First-principles data

| Formula | Space group | Case | Method | Result |
|---|---|---|---|---|
| NaLi2AcP2 | P-3m1 | - | DFT-r2SCAN | volume 20 Å³ per atom |
| U2CoPtPb | Pmc21 | - | PET-OMat-S (machine-learned potential) | bulk modulus 105 GPa |
| BaGa₂InZn | Imm2 | - | DFT-r2SCAN | bulk modulus 50 GPa |
| LuNbSe₄ | C2/c | - | DFT-r2SCAN | density 6.670 g/cm³; mean distance to the nearest neighbour 2.569 Å; lattice constant a 8.076 Å; lattice constant b 14.02 Å; lattice constant c 6.410 Å; β of the conventional cell 126.8 ° |
| Cu₂Sn₄VZr | P4mm | - | PET-OMat-S (machine-learned potential) | bulk modulus 86 GPa |
| C₁₄H₃₀Cl₂N₄O₈ | P1 | - | r2SCAN-L | theoretical band gap 4.7 eV |
| Ba₂O₈Si₃ | P2₁ | (001) plane strained biaxially by -0.75% | DFT-r2SCAN | theoretical smallest direct gap 5.230 eV |
| Al₂OTi₆ | P3̄m1 | external pressure of 9 GPa | LAK | reflectance at 589 nm 52.97 %; refractive index at 589 nm 3.158; extinction coefficient at 589 nm 3.093; refractive index at 193 nm 1.405; extinction coefficient at 193 nm 1.854 |